DFT results

Ti2WIn (space group P4/mmm), +2% uniaxial strain along [110]
functional: MS2
electronic density of states near the Fermi level (within about 0.2 eV): 0.607 states/eV per atom
mean magnitude of the group velocity on the Fermi surface: 3.533 10⁵ m/s